DFT results

Formula & Space group & Functional & Refr. index & Optical birefringence \\
\hline
NaNbMoO$_6$ (sodium niobium molybdenum oxide) & Cm, #8 & r2SCAN, of the electrons alone, at long wavelengths & 1.950 & 0.311 \\
HgSiF$_6$ & R$\bar{3}$, #148 & r2SCAN, of the electrons alone, at long wavelengths & 1.542 & 0.013 \\